DFT results

When the SrAg₅(112̄1)/ZrS₃(001) interface is calculated with r²SCAN+rVV10 (remark: this method failed a lab check: work of separation), the work of separation (WoS) is 1.05 J/m². When the Ti₂O₃(0001)/BaSe₃(100) interface is calculated with r²SCAN+rVV10 (remark: this method failed a lab check: work of separation), the work of separation (WoS) is 2.20 J/m². When Fd-3m Ge(111) on I-42d SiO2(001) is calculated with r²SCAN+rVV10, the work of separation (WoS) is 1.33 J/m², the shortest nearest-neighbor distance across the interface is 1.80 Å and the interface dipole barrier is -2.47 eV. When the SnO₂(110)/Rb₂P₃(001) interface is calculated with r²SCAN+rVV10, the work of separation (WoS) is 0.75 J/m², the shortest nearest-neighbor distance across the interface is 2.74 Å and the interface dipole barrier is 4.38 eV. When the ZrS₂(0001)/Zr₃GeO₈(101) interface is calculated with r²SCAN+rVV10, the work of separation (WoS) is 0.73 J/m², the shortest nearest-neighbor distance across the interface is 2.01 Å and the interface dipole barrier is 0.51 eV. We ran r²SCAN+rVV10 on Pb(001) on YB6(111) (calcium hexaboride structure) and found that its interfacial cleavage energy is 0.68 J/m², its interfacial work of adhesion (bounded above by 2γ of the metal) is 0.68 J/m², its contact angle is 63 ° and its equilibrium interfacial distance d_0 is 2.37 Å. When the Bi₂OS₂(001)/RbHoSe₂(112̄0) interface is calculated with r²SCAN+rVV10, the work of separation (WoS) is 0.47 J/m², the shortest nearest-neighbor distance across the interface is 2.89 Å and the interface dipole barrier is 0.30 eV. We ran r²SCAN+rVV10 on P6/mmm NbAu2(10-10) on Pm-3m YbPd(111) and found that its work of separation (WoS) is 3.54 J/m², its shortest nearest-neighbor distance across the interface is 2.70 Å and its interfacial contact potential is 1.37 eV. When Pm-3m NdCd(100) on R-3c MgCO3(10-14) is calculated with r²SCAN+rVV10 (remark: this method failed a lab check: work of separation), the work of separation (WoS) is 0.88 J/m². We ran r²SCAN+rVV10 on the Nb₃Si₂(110)/CsAgO(110) interface (remark: this method failed a lab check: work of separation) and found that its work of separation (WoS) is 1.81 J/m². We ran r²SCAN+rVV10 on the Ru(101̄0)/K(110) interface and found that its work of separation (WoS) is 1.35 J/m², its shortest nearest-neighbor distance across the interface is 3.31 Å and its interfacial contact potential is 2.45 eV. When the GaS(0001)/CuInTe₂(001) interface is calculated with r²SCAN+rVV10, the work of separation (WoS) is 0.13 J/m², the shortest nearest-neighbor distance across the interface is 3.52 Å and the interface dipole barrier is -0.03 eV. When the NbB(001)/CuAl₂(110) interface is calculated with r²SCAN+rVV10, the work of separation (WoS) is 3.87 J/m², the shortest nearest-neighbor distance across the interface is 2.19 Å and the interfacial contact potential is -1.09 eV. We ran r²SCAN+rVV10 on I41/amd WB(001) on Fm-3m GeTe(100) (remark: this method failed a lab check: work of separation) and found that its work of separation (WoS) is 1.70 J/m². We ran r²SCAN+rVV10 on the NiO(100)/BaMoO₄(001) interface and found that its work of separation (WoS) is 0.80 J/m², its shortest nearest-neighbor distance across the interface is 2.16 Å and its interface dipole barrier is 0.30 eV. We ran r²SCAN+rVV10 on the PtCoO₂(112̄0) (delafossite structure)–TiN(001) interface (remark: this method failed its lab check) and found that its interfacial cleavage energy is 2.47 J/m² and its interfacial work of adhesion (bounded above by 2γ of the metal) is 2.47 J/m². When Cmcm InVO4(011) on R-3m SmSI(0001) is calculated with r²SCAN+rVV10, the work of separation (WoS) is 0.19 J/m², the shortest nearest-neighbor distance across the interface is 3.17 Å and the interface dipole barrier is 0.30 eV. We ran r²SCAN+rVV10 on Fm-3m NbN(100) on R-3c Al2O3(01-12) (remark: this method failed a lab check: work of separation) and found that its work of separation (WoS) is 1.23 J/m². We ran r²SCAN+rVV10 on F-43m BP(110) on Pnma Ca3SiO(001) and found that its work of separation (WoS) is 1.04 J/m², its shortest nearest-neighbor distance across the interface is 2.94 Å and its interface dipole barrier is 2.79 eV. We ran r²SCAN+rVV10 on the ZnSb(010)/BaCu₂O₂(112) interface and found that its work of separation (WoS) is 1.41 J/m², its shortest nearest-neighbor distance across the interface is 1.93 Å and its interface dipole barrier is 0.47 eV. When the ScSe(100)/ZnCO₃(101̄4) interface is calculated with r²SCAN+rVV10 (remark: this method failed a lab check: work of separation), the work of separation (WoS) is 0.74 J/m². When the AlP(111)A/TeO₂(110) interface is calculated with r²SCAN+rVV10, the work of separation (WoS) is 1.57 J/m², the shortest nearest-neighbor distance across the interface is 1.71 Å and the interface dipole barrier is -0.02 eV. When Pnma SrRuO3(100) on Im-3m Mo(110) is calculated with r²SCAN+rVV10, the work of separation (WoS) is 3.57 J/m², the shortest nearest-neighbor distance across the interface is 1.97 Å and the interfacial contact potential is 0.34 eV. When the SrAg₅(101̄0)/ZnSnAs₂(101) interface is calculated with r²SCAN+rVV10 (remark: this method failed a lab check: work of separation), the work of separation (WoS) is 1.38 J/m². We ran r²SCAN+rVV10 on Ru(0001) on Ni2Si(210) (Co2Si structure) and found that its interfacial cleavage energy is 4.44 J/m², its interfacial work of adhesion (bounded above by 2γ of the metal) is 4.44 J/m², its contact angle is 68 ° and its equilibrium interfacial distance d_0 is 1.85 Å. When the La₂Zr₂O₇(110)/cubic ZnS(110) interface is calculated with r²SCAN+rVV10, the work of separation (WoS) is 0.77 J/m², the shortest nearest-neighbor distance across the interface is 1.97 Å and the interface dipole barrier is -1.65 eV. When Cmcm Nb2B3(010) on Pn-3m Cu2O(111) is calculated with r²SCAN+rVV10 (remark: this method failed a lab check: work of separation), the work of separation (WoS) is 3.72 J/m². When the ZnO(101̄0)/4H SiC(112̄0) interface is calculated with r²SCAN+rVV10, the work of separation (WoS) is 2.80 J/m², the shortest nearest-neighbor distance across the interface is 1.70 Å and the interface dipole barrier is -1.37 eV. When Pb(111) on LaAlO3(10−14) (rhombohedral perovskite structure) is calculated with r²SCAN+rVV10 (remark: this method failed a lab check: a work of adhesion's change between two substrates), the interfacial cleavage energy is 0.50 J/m², the interfacial work of adhesion (bounded above by 2γ of the metal) is 0.50 J/m² and the contact angle is 86 °. When the ScGe₂(010)/P(010) interface is calculated with r²SCAN+rVV10 (remark: this method failed a lab check: work of separation), the work of separation (WoS) is 1.18 J/m². When the BaSe(100)/GdTaO₄(001) interface is calculated with r²SCAN+rVV10, the work of separation (WoS) is 0.60 J/m², the shortest nearest-neighbor distance across the interface is 2.68 Å and the interface dipole barrier is -0.84 eV. We ran r²SCAN+rVV10 on Ti(0001) on Ni2Si(210) (Co2Si structure) (remark: this method failed its lab check) and found that its interfacial cleavage energy is 4.67 J/m², its interfacial work of adhesion (bounded above by 2γ of the metal) is 4.67 J/m² and its contact angle is 20 °.